Task: estimate the r²SCAN+rVV10 result for amorphous (Ga2O3)0.429(SnO2)0.571 (remark: a learned potential made the glass; this method failed its lab check; its conductivities tend to be low).
Answer: Allen–Feldman thermal conductivity κ_AF at room temperature 0.851 W m-1 K-1 and thermal diffusivity at room temperature 0.334 mm²/s

Q: What does r²SCAN+rVV10 give for amorphous (HfO2)0.788(Al2O3)0.212 (remark: a learned potential made the glass; this method failed its lab check; its conductivities tend to be low)?
A: The Allen–Feldman thermal conductivity κ_AF at room temperature is 0.825 W m-1 K-1 and the thermal diffusivity at room temperature is 0.327 mm²/s.

Task: estimate the r²SCAN+rVV10 result for amorphous Sb36Te38Se26 (remark: a learned potential made the glass; this method failed its lab check; its conductivities tend to be low).
Answer: Allen–Feldman thermal conductivity κ_AF at room temperature 0.166 W m-1 K-1 and thermal diffusivity at room temperature 0.137 mm²/s

Q: What does r²SCAN+rVV10 give for amorphous (SnO2)0.734(Ga2O3)0.222(In2O3)0.044 (remark: a learned potential made the glass; this method failed its lab check; its conductivities tend to be low)?
A: The Allen–Feldman thermal conductivity κ_AF at room temperature is 0.833 W m-1 K-1 and the thermal diffusivity at room temperature is 0.335 mm²/s.

Q: What does r²SCAN+rVV10 give for amorphous Ge50Si11Te39 (remark: a learned potential made the glass; this method failed its lab check; its conductivities tend to be low)?
A: The Allen–Feldman thermal conductivity κ_AF at room temperature is 0.177 W m-1 K-1 and the thermal diffusivity at room temperature is 0.131 mm²/s.

Task: estimate the r²SCAN+rVV10 result for amorphous (SiO2)0.667(K2O)0.2(P2O5)0.08(Na2O)0.053 (remark: a learned potential made the glass; this method failed its lab check; its conductivities tend to be low).
Answer: Allen–Feldman thermal conductivity κ_AF at room temperature 0.540 W m-1 K-1 and thermal diffusivity at room temperature 0.311 mm²/s

Task: estimate the r²SCAN+rVV10 result for amorphous Ge35S35Te30 (remark: a learned potential made the glass; this method failed its lab check; its conductivities tend to be low).
Answer: Allen–Feldman thermal conductivity κ_AF at room temperature 0.152 W m-1 K-1 and thermal diffusivity at room temperature 0.118 mm²/s

Task: estimate the r²SCAN+rVV10 result for amorphous Ge24Te44Se32 (remark: a learned potential made the glass; this method failed its lab check; its conductivities tend to be low).
Answer: Allen–Feldman thermal conductivity κ_AF at room temperature 0.128 W m-1 K-1 and thermal diffusivity at room temperature 0.107 mm²/s

Q: What does r²SCAN+rVV10 give for amorphous La0.88Si0.12O1.174N0.258 (remark: a learned potential made the glass; this method failed its lab check; its conductivities tend to be low)?
A: The Allen–Feldman thermal conductivity κ_AF at room temperature is 0.689 W m-1 K-1 and the thermal diffusivity at room temperature is 0.343 mm²/s.

Q: What does r²SCAN+rVV10 give for amorphous (ZnO)0.844(Al2O3)0.156 (remark: a learned potential made the glass; this method failed its lab check; its conductivities tend to be low)?
A: The Allen–Feldman thermal conductivity κ_AF at room temperature is 0.752 W m-1 K-1 and the thermal diffusivity at room temperature is 0.291 mm²/s.

Task: estimate the r²SCAN+rVV10 result for amorphous Si53B34H13 (2.191 g/cm3) (remark: a learned potential made the glass; this method failed its lab check; its conductivities tend to be low).
Answer: Allen–Feldman thermal conductivity κ_AF at room temperature 0.631 W m-1 K-1 and thermal diffusivity at room temperature 0.341 mm²/s

Task: estimate the r²SCAN+rVV10 result for amorphous (SnO2)0.654(Ga2O3)0.235(ZnO)0.111 (remark: a learned potential made the glass; this method failed its lab check; its conductivities tend to be low).
Answer: Allen–Feldman thermal conductivity κ_AF at room temperature 0.852 W m-1 K-1 and thermal diffusivity at room temperature 0.333 mm²/s

Q: What does r²SCAN+rVV10 give for amorphous Ge10As5Te85 (remark: a learned potential made the glass; this method failed its lab check; its conductivities tend to be low)?
A: The Allen–Feldman thermal conductivity κ_AF at room temperature is 0.125 W m-1 K-1 and the thermal diffusivity at room temperature is 0.111 mm²/s.

Q: What does r²SCAN+rVV10 give for amorphous Sb23Ag20S50Se7 (remark: a learned potential made the glass; this method failed its lab check; its conductivities tend to be low)?
A: The Allen–Feldman thermal conductivity κ_AF at room temperature is 0.216 W m-1 K-1 and the thermal diffusivity at room temperature is 0.134 mm²/s.

Task: estimate the r²SCAN+rVV10 result for amorphous Hf0.54Al0.23Sr0.23O0.662N0.662 (remark: a learned potential made the glass; this method failed its lab check; its conductivities tend to be low).
Answer: Allen–Feldman thermal conductivity κ_AF at room temperature 0.640 W m-1 K-1 and thermal diffusivity at room temperature 0.294 mm²/s

Task: estimate the r²SCAN+rVV10 result for amorphous Si41H32C27 (2.045 g/cm3) (remark: a learned potential made the glass; the alloy has partly unmixed; this method failed its lab check; its conductivities tend to be low).
Answer: Allen–Feldman thermal conductivity κ_AF at room temperature 0.644 W m-1 K-1 and thermal diffusivity at room temperature 0.363 mm²/s

Q: What does r²SCAN+rVV10 give for amorphous Si58Ge30Zr12 oxide (remark: a learned potential made the glass; the cells have voids; this method failed its lab check; its conductivities tend to be low)?
A: The Allen–Feldman thermal conductivity κ_AF at room temperature is 0.678 W m-1 K-1 and the thermal diffusivity at room temperature is 0.383 mm²/s.

Task: estimate the r²SCAN+rVV10 result for amorphous Y0.83Si0.17O0.744N0.561 (remark: a learned potential made the glass; this method failed its lab check; its conductivities tend to be low).
Answer: Allen–Feldman thermal conductivity κ_AF at room temperature 0.855 W m-1 K-1 and thermal diffusivity at room temperature 0.391 mm²/s

Task: estimate the r²SCAN+rVV10 result for amorphous Ge20Si30Te19Se31 (remark: a learned potential made the glass; this method failed its lab check; its conductivities tend to be low).
Answer: Allen–Feldman thermal conductivity κ_AF at room temperature 0.159 W m-1 K-1 and thermal diffusivity at room temperature 0.122 mm²/s

Task: estimate the r²SCAN+rVV10 result for amorphous La0.39Hf0.33Zr0.28O0.847N0.639 (remark: a learned potential made the glass; this method failed its lab check; its conductivities tend to be low).
Answer: Allen–Feldman thermal conductivity κ_AF at room temperature 0.737 W m-1 K-1 and thermal diffusivity at room temperature 0.340 mm²/s

Task: estimate the r²SCAN+rVV10 result for amorphous (Al2O3)0.532(HfO2)0.387(Y2O3)0.081 (remark: a learned potential made the glass; this method failed its lab check; its conductivities tend to be low).
Answer: Allen–Feldman thermal conductivity κ_AF at room temperature 1.00 W m-1 K-1 and thermal diffusivity at room temperature 0.412 mm²/s

Q: What does r²SCAN+rVV10 give for amorphous (SnO2)0.49(ZnO)0.406(In2O3)0.042(GeO2)0.062 (remark: a learned potential made the glass; this method failed its lab check; its conductivities tend to be low)?
A: The Allen–Feldman thermal conductivity κ_AF at room temperature is 0.804 W m-1 K-1 and the thermal diffusivity at room temperature is 0.315 mm²/s.

Task: estimate the r²SCAN+rVV10 result for amorphous (TiO2)0.788(Al2O3)0.212 (remark: a learned potential made the glass; this method failed its lab check; its conductivities tend to be low).
Answer: Allen–Feldman thermal conductivity κ_AF at room temperature 1.26 W m-1 K-1 and thermal diffusivity at room temperature 0.488 mm²/s

Q: What does r²SCAN+rVV10 give for amorphous Ge42As27Se31 (remark: a learned potential made the glass; this method failed its lab check; its conductivities tend to be low)?
A: The Allen–Feldman thermal conductivity κ_AF at room temperature is 0.208 W m-1 K-1 and the thermal diffusivity at room temperature is 0.137 mm²/s.

Q: What does r²SCAN+rVV10 give for amorphous (In2O3)0.786(ZnO)0.214 (remark: a learned potential made the glass; this method failed its lab check; its conductivities tend to be low)?
A: The Allen–Feldman thermal conductivity κ_AF at room temperature is 0.810 W m-1 K-1 and the thermal diffusivity at room temperature is 0.321 mm²/s.

Task: estimate the r²SCAN+rVV10 result for amorphous Sn80Zr14Ge6 oxide (remark: a learned potential made the glass; this method failed its lab check; its conductivities tend to be low).
Answer: Allen–Feldman thermal conductivity κ_AF at room temperature 0.839 W m-1 K-1 and thermal diffusivity at room temperature 0.341 mm²/s

Task: estimate the r²SCAN+rVV10 result for amorphous Si51Al34La15 oxynitride with 39% N (remark: a learned potential made the glass; this method failed its lab check; its conductivities tend to be low).
Answer: Allen–Feldman thermal conductivity κ_AF at room temperature 0.960 W m-1 K-1 and thermal diffusivity at room temperature 0.457 mm²/s

Q: What does r²SCAN+rVV10 give for amorphous Hf0.7Sc0.3O0.74N0.74 (remark: a learned potential made the glass; this method failed its lab check; its conductivities tend to be low)?
A: The Allen–Feldman thermal conductivity κ_AF at room temperature is 0.798 W m-1 K-1 and the thermal diffusivity at room temperature is 0.329 mm²/s.

Task: estimate the r²SCAN+rVV10 result for amorphous Zr0.53Hf0.4La0.07O0.786N0.786 (remark: a learned potential made the glass; this method failed its lab check; its conductivities tend to be low).
Answer: Allen–Feldman thermal conductivity κ_AF at room temperature 0.859 W m-1 K-1 and thermal diffusivity at room temperature 0.357 mm²/s

Task: estimate the r²SCAN+rVV10 result for amorphous C49N28Si23 at 2.348 g/cm³ (remark: a learned potential made the glass; the alloy has partly unmixed; this method failed its lab check; its conductivities tend to be low).
Answer: Allen–Feldman thermal conductivity κ_AF at room temperature 1.19 W m-1 K-1 and thermal diffusivity at room temperature 0.658 mm²/s

Task: estimate the r²SCAN+rVV10 result for amorphous Si0.69Zr0.18Al0.13O0.63N0.87 (remark: a learned potential made the glass; this method failed its lab check; its conductivities tend to be low).
Answer: Allen–Feldman thermal conductivity κ_AF at room temperature 1.01 W m-1 K-1 and thermal diffusivity at room temperature 0.483 mm²/s

Q: What does r²SCAN+rVV10 give for amorphous Ge37Te30Se14S19 (remark: a learned potential made the glass; this method failed its lab check; its conductivities tend to be low)?
A: The Allen–Feldman thermal conductivity κ_AF at room temperature is 0.143 W m-1 K-1 and the thermal diffusivity at room temperature is 0.112 mm²/s.